## ordered Sn0.1Ge0.9 [Imm2], neutral oxygen interstitial, 30-atom cell
LDA results
density of states within about 0.4 eV of the Fermi energy: 0.041 states/eV per atom

## Sc2FeAu [P4/mmm]
WC results
density of states within about 0.4 eV of the Fermi energy: 0.654 states/eV per atom

## Nb4Sn3 [I4/mmm]
vdW-DF3-opt2 results
density of states within about 0.4 eV of the Fermi energy: 0.591 states/eV per atom

## CrAl8 [I4/mmm], neutral hydrogen interstitial, 27-atom cell
r²SCAN results
density of states within about 0.4 eV of the Fermi energy: 0.421 states/eV per atom
electron spin polarization in an energy window around EF: 4.02 %
net spin magnetization integrated over the cell: 9.849 μB
maximum atom-resolved spin moment: 3.133 μB

## Hf3TaC2N2 [Cmmm], neutral vacancy on the hafnium sublattice (next to 2 C and 4 N), 32-atom cell
GGA-PBEsol results
density of states within about 0.4 eV of the Fermi energy: 0.229 states/eV per atom

## Ti3NbCo8Al4 [Pm-3m]
AM05 results
density of states within about 0.4 eV of the Fermi energy: 0.703 states/eV per atom
electron spin polarization in an energy window around EF: 22.58 %
maximum atom-resolved spin moment: 0.592 μB

## PtNb2Te6 [C2/m]
rVV10 results
density of states within about 0.4 eV of the Fermi energy: 0.344 states/eV per atom
VRH shear modulus G: 14.73 GPa
VRH Young's modulus: 38.61 GPa
νH: 0.311

## Hf6TiN7 [I4/mmm]
r²SCAN results
density of states within about 0.4 eV of the Fermi energy: 0.327 states/eV per atom

## TiPd6Bi [P4/mmm], neutral vacancy on the palladium sublattice (next to 2 Bi, 8 Pd and 2 Ti), 32-atom cell
GGA-PBEsol results
density of states within about 0.4 eV of the Fermi energy: 0.538 states/eV per atom

## NbSe2 [P63/mmc], Cu substituting for Nb (site 2 of 2), 1 in 12
r²SCAN results
density of states within about 0.4 eV of the Fermi energy: 0.626 states/eV per atom

## Ga8TaTe7 [Pm], middle pair
SCAN+rVV10 results
density of states within about 0.4 eV of the Fermi energy: 0.294 states/eV per atom

## Zr6RuPt2Si6 [Immm]
r²SCAN results
density of states within about 0.4 eV of the Fermi energy: 0.547 states/eV per atom
formation energy referenced to the Immm phases of Zr2RuSi2 and Zr2PtSi2: 4.661 meV per atom

## La5Si2Te [Fmmm], neutral silicon antisite on the tellurium site, 32-atom cell
GGA-PBEsol results
density of states within about 0.4 eV of the Fermi energy: 1.123 states/eV per atom

## Ca2Pd3AgSb4 [P-4m2], neutral calcium antisite on the palladium site (5-fold site), 30-atom cell
r²SCAN results
density of states within about 0.4 eV of the Fermi energy: 0.392 states/eV per atom

## Zr4Pd2Bi3Sb3 [Fmm2]
r²SCAN results
density of states within about 0.4 eV of the Fermi energy: 0.526 states/eV per atom

## La2RuNi3 [R-3m], yttrium at the lanthanum position, 1 in 8
r²SCAN results
density of states within about 0.4 eV of the Fermi energy: 0.780 states/eV per atom

## Nb4InTe4Se4 [F-43m]
r²SCAN results
density of states within about 0.4 eV of the Fermi energy: 0.622 states/eV per atom

## TaIrSi [Pnma]
LDA results
density of states within about 0.4 eV of the Fermi energy: 0.322 states/eV per atom

## ScAuIn [P-62m], neutral vacancy on the gold sublattice (next to 6 In and 3 Sc), 27-atom cell
HSE results
density of states within about 0.4 eV of the Fermi energy: 0.297 states/eV per atom

## YIrPtSi2 [P4/nmm]
vdW-DF results
density of states within about 0.4 eV of the Fermi energy: 0.328 states/eV per atom

## Zr4N3 [P-1]
HSEsol results
density of states within about 0.4 eV of the Fermi energy: 0.298 states/eV per atom

## Ca2Pt4AgGa3 [P-4m2], neutral native calcium interstitial, 40-atom cell
HSE results
density of states within about 0.4 eV of the Fermi energy: 0.267 states/eV per atom

## LaPtSi2 [C2/c]
GGA-PBEsol results
density of states within about 0.4 eV of the Fermi energy: 0.369 states/eV per atom

## Y2Ni12P7 [P-6], chlorine at the phosphorus position (3-fold site), 1 in 14
HSE results
density of states within about 0.4 eV of the Fermi energy: 0.375 states/eV per atom

## Cu4GaTe5 [Cm]
LDA results
density of states within about 0.4 eV of the Fermi energy: 0.529 states/eV per atom

## ordered TiTa0.25Nb0.75C2 [C2/m]
r²SCAN+D3(BJ)-ATM results
density of states within about 0.4 eV of the Fermi energy: 0.295 states/eV per atom

## KNi2Te2 [Fmmm]
MS1 results
density of states within about 0.4 eV of the Fermi energy: 0.973 states/eV per atom

## Hf4CuS8 [I-4m2], neutral Hf vacancy, 26-atom cell
AM05 results
density of states within about 0.4 eV of the Fermi energy: 0.353 states/eV per atom

## Y3Ir2Pd [Cmmm], cobalt at the iridium position, 25% Co
PBEsol+SOC results
density of states within about 0.4 eV of the Fermi energy: 0.559 states/eV per atom
net spin magnetization integrated over the cell: 0.553 μB
maximum atom-resolved spin moment: 0.819 μB
maximum magnitude of the site-projected orbital moment: 0.061 μB

## W4C3Si [P63/mmc]
GGA-PBEsol results
density of states within about 0.4 eV of the Fermi energy: 0.572 states/eV per atom

## NbW2Mo [Fm-3m]
GGA-PBEsol results
density of states within about 0.4 eV of the Fermi energy: 0.434 states/eV per atom
VRH shear modulus G: 112.4 GPa
VRH Young's modulus: 296.8 GPa
elastic stiffness coefficient c11: 459.0 GPa
elastic stiffness coefficient c12: 183.4 GPa
elastic stiffness coefficient c44: 98.05 GPa

## CrPtPdNi [F222], W substituting for Cr, 1 in 8
r²SCAN results
remark: doubtful
density of states within about 0.4 eV of the Fermi energy: 0.886 states/eV per atom
electron spin polarization in an energy window around EF: 10.71 %
net spin magnetization integrated over the cell: 1.652 μB
maximum atom-resolved spin moment: 3.159 μB